At the r2SCAN meta-GGA level, CaZn4Ge3 [P4/mmm] shows an average Ca Bader charge of 1.43 e, an average Zn Bader charge of 0.24 e and an average Ge Bader charge of -0.80 e. At the r²SCAN shifted to the HSE06 gap level, SrLuCuSe2S [Cmcm] shows an a-axis refractive index at 589 nm of 2.73, a refractive index n_b at 589 nm of 2.66 and a refractive index for 589 nm light polarised parallel to the c-axis of 2.69. According to r²SCAN+rVV10, KBeGaCl4 [P21/m] has an energy separation ΔE to the next valence band of 0.00 eV. At the r2SCAN meta-GGA level, La4Cu5Sb8 [P4mm] shows a Fermi-level density of states of 0.20 per eV per atom. At the r²SCAN+U level, CoPtO2 delafossite (remark: metallic, and in good metals electrons carry most of the heat) shows a r²SCAN Wiedemann-Franz electronic thermal conductivity κ_el at 300 K of 190 W/(m·K), a B/G of 2.20, a P-wave velocity V_P of 6.03 km/s, a S-wave velocity V_S of 3.21 km/s, an average elastic wave velocity v_m of 3.59 km/s, a θ_Debye of 491 K and a lower limit of lattice thermal conductivity of 1.5 W/(m·K). At the r2SCAN meta-GGA level, RbVWO6 [P312] shows an EFG V_zz (Rb) of -3.02 ×10²¹ V/m², a η of the EFG at Rb of 0.00, a Rb quadrupolar coupling constant C_Q (absolute value) of 9.74 MHz, a Rb NQR frequency ν_NQR (highest line) of 4.87 MHz, an EFG V_zz (V) of -3.59 ×10²¹ V/m² and a η of the EFG at V of 0.00. At the r²SCAN+rVV10 level, Nd2B6O10(OH)4·H2O [C2/c] shows a m_h* (DOS) of 7.5 mₑ, a valence band effective density of states N_v at 300 K of 5.2e+20 cm⁻³ and an energy separation ΔE to the next valence band of 0.00 eV. At the HSE06 hybrid DFT level, C4H6FeO6 [P212121] shows a calculated E_gap of 3.74 eV. According to r²SCAN+rVV10, AlAsS3 [C2/m] (remark: elastically unstable) has an elastic tensor component C11 of 24.8 GPa, an elastic tensor component C12 of 12.0 GPa, an elastic tensor component C13 of 12.7 GPa, an elastic tensor component C22 of 137 GPa, an elastic tensor component C23 of 12.9 GPa and an elastic tensor component C33 of 39.7 GPa. According to HSE06 hybrid DFT, KV2O4(SeO3) [Pnma] has a calculated min. direct gap of 3.43 eV. According to r2SCAN meta-GGA, Ca3Ga2Sn4 [C2/m] has an average Ca Bader charge of 1.38 e, an average Ga Bader charge of -0.28 e and an average Sn Bader charge of -0.89 e. According to r2SCAN meta-GGA, BaIn7Sn5 [Imm2] has a n(Ba 5p) per atom summed over filled states of 6.0, a Ba 5p-band center vs. E_F (occupied states) of -14.47 eV, a n(In 5s) per atom summed over filled states of 1.4, an In 5s-band center vs. E_F (occupied states) of -4.60 eV, a n(In 5p) per atom summed over filled states of 1.8 and an In 5p-band center vs. E_F (occupied states) of -3.54 eV. At the r2SCAN meta-GGA level, Ba2Au2In [C2/c] shows a shear modulus μ of 14.8 GPa, a Young's modulus E of 39.5 GPa, a Poisson's ratio of 0.33, a calculated density of 8.49 g/cc, an inverse volume compressibility of 39.0 GPa and a universal anisotropy index (5G_V/G_R + K_V/K_R − 6) of 0.14. According to r²SCAN+rVV10, Ca3BiP [Pm-3m] has an average Ca Bader charge of 1.41 e, an average Bi Bader charge of -2.04 e and an average P Bader charge of -2.17 e. At the r2SCAN meta-GGA level, LiNdP4N8 [Pnma] shows a bulk modulus K of 164 GPa. At the r2SCAN meta-GGA level, HfZr2AuN [P4/mmm] shows an elastic tensor component C11 of 327 GPa, an elastic tensor component C12 of 91.8 GPa, an elastic tensor component C13 of 101 GPa, an elastic tensor component C33 of 332 GPa, an elastic tensor component C44 of 74.7 GPa and an elastic tensor component C66 of 60.1 GPa. At the r2SCAN meta-GGA level, Pt2GaSi [P21/m] shows a density of states at the Fermi energy including spin-orbit interaction of 0.23 per eV per atom. According to r2SCAN meta-GGA, ScZr3P4 [P2/c] has a shear modulus μ of 80.9 GPa, a Young's modulus E of 202 GPa, a Poisson's ratio of 0.25, a calculated density of 4.96 g/cc, an inverse volume compressibility of 132 GPa and a universal anisotropy index (5G_V/G_R + K_V/K_R − 6) of 1.0. According to r2SCAN meta-GGA, Sr2Pd5Ag5 [Pmmm] has a lightness in the CIE L*a*b* color space of 79, a CIELAB a* of 0.00, a b* value of 1 and a chroma (C*_ab) of 1. At the r2SCAN meta-GGA level, Na6Cu9(PO4)8 [P-1] shows a calculated E_gap of 1.25 eV. According to r2SCAN meta-GGA, Na3Cr3TiSe8 [R-3m] has a valence band effective density of states N_v at 300 K of 4.5e+19 cm⁻³, a VB1–VB2 splitting in the spin channel of the VBM of 0.00 eV and a magnitude of the VBM offset between spin channels of 0.07 eV. At the r²SCAN + spin-orbit coupling level, FrTlSb [C2/m] shows a SOC-induced valence-band spin splitting of 0.00 meV, a spin-splitting coefficient α_VB of 0.00 eV Å, a magnitude of the conduction-band spin splitting of 0.00 meV and a linear spin-splitting coefficient of the conduction band of 0.00 eV Å. At the r²SCAN+U level, Cs2NpBr4Cl2 [C2/m] shows a Br quadrupolar coupling constant C_Q (absolute value) of 83.0 MHz, a Br NQR frequency ν_NQR (highest line) of 42.1 MHz, an EFG V_zz (Cl) of 4.67 ×10²¹ V/m², a η of the EFG at Cl of 0.32, a Cl quadrupolar coupling constant C_Q (absolute value) of 9.22 MHz and a Cl NQR frequency ν_NQR (highest line) of 4.69 MHz. According to r2SCAN meta-GGA, Sr3HoRhO6 [R-3c] has a bulk modulus K of 119 GPa.